Calculated properties

## Ti3BO (Cmcm), (132) surface
PBEsol results
surface energy: 2.45 J m-2

## CdCr2S3 (Cc), (13-1) surface
r2SCAN results
surface energy: 0.51 J m-2

## K5SiP3(100) surface (P2_1/c)
r2SCAN results
surface energy: 0.26 J m-2

## LiHgBi(410) surface (Pnma)
r2SCAN+D4 results
surface energy: 0.45 J m-2

## iridium trioxide(100) surface (Fd-3m)
r2SCAN results
surface energy: 0.44 J m-2

## Fe4Co4C(101) surface (I4/mmm)
r2SCAN results
surface energy: 2.19 J m-2

## cyanogen chloride(110) surface (Pmmn)
r2SCAN results
surface energy: 0.03 J m-2

## Sr2MgP2(021) surface (Cmc2_1)
r2SCAN+rVV10 results
remark: may be polar
surface energy: 1.01 J m-2

## Fe3Rh4(10-10) surface (R-3)
r2SCAN results
surface energy: 2.26 J m-2

## NaIn3(100) surface (Pnma)
r2SCAN results
surface energy: 0.40 J m-2

## LiCdBi(210) surface (F-43m)
r2SCAN+D4 results
remark: perhaps lowered by a distortion
surface energy: 0.45 J m-2

## iridium monoboride(10-10) surface (P-6m2)
r2SCAN results
surface energy: 1.99 J m-2

## Cd6BeNiCr16S32(310) surface (Cm)
r2SCAN results
remark: may be polar
surface energy: 0.93 J m-2

## Gd2CrNiSi4(010) surface (Pmmn)
r2SCAN results
surface energy: 1.49 J m-2

## rubidium metaphosphate(001) surface (P2_12_12_1)
r2SCAN results
surface energy: 0.25 J m-2

## wurtzite MgSe (P63mc), (10-10) surface
r2SCAN results
surface energy: 0.50 J m-2

## Mn4Cu(105) surface (I4/mmm)
r2SCAN results
surface energy: 1.70 J m-2

## InSn3Sb(0001) surface (R-3m)
r2SCAN+rVV10 results
surface energy: 0.72 J m-2

## LaFe4Ga8(100) surface (I4/mmm)
r2SCAN results
surface energy: 1.03 J m-2

## MnFe3Si4(02-21) surface (R3)
r2SCAN results
surface energy: 2.05 J m-2

## V3Cr2GaSn2(211) surface (I4/m)
r2SCAN results
surface energy: 1.41 J m-2

## MnV4Te4(30-2) surface (Cm)
r2SCAN+rVV10 results
surface energy: 0.59 J m-2

## GaBS3(20-25) surface (R-3c)
r2SCAN results
surface energy: 0.15 J m-2

## Cu2ReCl6(10-12) surface (P-3)
r2SCAN+rVV10 results
surface energy: 0.21 J m-2